crystal  symmetry  case  theory  remark  result
zinc-blende aluminum arsenide  F-43m  defect pair of a hydrogen interstitial defect and an arsenic-site vacancy, charge 0, C2v symmetry, local vibrational mode: the 6th highest of 7, mostly of atoms other than the defect's H, in a phonon gap  r²SCAN  its lab check passed, but had no case like this; the cell may be too small; may depend on the cell's size and k-points  harmonic wavenumber 274 cm-1
single Au adatom at a close-packed step of Ta(110)  -  -  RPBE  the same calculation in r2SCAN+rVV10 missed its lab check on metal adatoms  adsorption energy at the step's foot, from the free atom (negative if bound) -3.804 eV
ZnO (P63mc) at a doping level of 1.2×10²¹ cm⁻³ (2.78% substitution of Zn by P)  -  dopants neutral and periodically arranged, cell fixed at undoped r2SCAN, Wyckoff site symmetry m, no SOC  HSE06 on r2SCAN geometries  not checked against measurements; another form is close in energy, and other methods may prefer it  theoretical mean energy of the impurity band in the gap (above the valence band edge) 0.74 eV; theoretical bottom of the impurity band in the gap (above the valence band edge) 0.55 eV; theoretical top of the impurity band in the gap (above the valence band edge) 0.84 eV; filling of the impurity band in the gap 100 %; share on P of the impurity band in the gap 24 %; share on P's neighbors of the impurity band in the gap 56 %
dissociation of adsorbed CHOH into HCO* and H* on Al-terminated Ni2Al3(10-11)  -  -  optB88-vdW//rev-vdW-DF2  not checked against measurements  reaction energy (each species adsorbed separately) -1.65 eV
bare θ-TaN(0001), ending in Ta  -  Si atom (in C2H6Si; bonded to 2 C, and to 3 Ta of the surface) of reacted SiMe3Cl (split into C2H6Si (on Ta), CH3 (on Ta) and Cl (on Ta)), coverage 1.12 per nm²  RPBE ΔSCF on r2SCAN+rVV10 geometries  its lab check passed, but had no case like this; the surface is metastable, as it has a lower form; other products may be lower  core-level Si 2p3/2 binding energy (from the Fermi level, calibrated to one measured line) 99.40 eV
Co  Fm-3m  Mn-H pair (Mn on Co's site and interstitial H), 108-site supercell, 3.95 Å apart, sharing 1 host neighbour, H beside 6 Co  r²SCAN  not checked against measurements; r2SCAN overstates cobalt's moment  binding energy (positive if they attract) 0.010 eV
the reaction 2 Co(acac)2(g) + 7 Si2Cl6(g) → Co2Si(s) + 13 SiCl2(g) + 6 C2H2(g) + 8 CO(g) + 16 HCl(g)  -  acac: acetylacetonate  r2SCAN+rVV10//rev-vdW-DF2  this method missed its lab check, putting depositions too far uphill  electronic reaction energy 63.59 eV; reaction free energy with each gas at 1 bar (200 °C) 34.42 eV; reaction free energy with each gas at 1 bar (300 °C) 29.11 eV; reaction free energy with each gas at 1 bar (400 °C) 23.82 eV
alpha-gallium nitride  -  defect pair of a fluorine interstitial defect and lithium substituting for gallium, total spin moment of 1 μB in the 0 charge state and 0 μB in the -1 charge state  HSE06 + one-dimensional multiphonon theory  the same atoms are lower as another defect; such values missed their lab check badly, and real capture can be far faster  direct multiphonon capture cross-section at 300 K (electron capture at charge 0) 3.3e-22 cm²; direct multiphonon capture cross-section at 150 K (electron capture at charge 0) 3.8e-23 cm²; direct multiphonon capture cross-section at 450 K (electron capture at charge 0) 2.9e-21 cm²; direct multiphonon capture coefficient at 300 K (electron capture at charge 0) 8.6e-15 cm³/s; activation energy of the capture cross-section near 300 K (electron capture at charge 0) 0.12 eV
bare AlN(10-10)  -  C atom (in C3H7O; bonded to 3 H and C; C-C 1.52 Å) of reacted iPrOH (split into C3H7O (on Al) and H (on N)), coverage 1.08 per nm²  r2SCAN ΔSCF on r2SCAN+rVV10 geometries  not checked against measurements; other products may be lower  core-level C 1s binding-energy shift (relative to C bonded to 3 H and C in gaseous iPrOH, a mean over 2 such atoms) -1.14 eV; initial-state part of the C 1s shift (relative to C bonded to 3 H and C in gaseous iPrOH, a mean over 2 such atoms) -0.06 eV; final-state (screening) part of the C 1s shift (relative to C bonded to 3 H and C in gaseous iPrOH, a mean over 2 such atoms) -1.08 eV
orthorhombic Sb2Se3  Pnma  C on Se's site, on the 4c site with 3 Sb neighbours at a mean 2.87 Å  r2SCAN+rVV10 with HSE06 band edges  a further charge may be stable  highest stable charge 4 e; lowest stable charge -2 e
In-doped wurtzite Zn0.67Mg0.33O with In on 4.17% of cation sites and charge-compensating vacancies on 2.08% of cation sites  -  stress-free, Zn29Mg16In2O48 SQS supercell, one configuration, monodomain  r²SCAN  not checked against measurements; functionals disagree widely  piezoelectric constant e33 1.83 C/m²
clean Ru(0001)  -  band of the C-C stretch of CH3 bonded to C (mixed with the rock of CH3 bonded to C; the highest in wavenumber of 4 such; 2 modes per cell) at the reacting site after the step SiH3(NiPr2) → SiH3* + NiPr2*, 1.0 nm² per periodic cell  rev-vdW-DF2  such values missed their lab check in r2SCAN+rVV10; the product may have lower forms  harmonic wavenumber (intensity-weighted mean) 1081 cm-1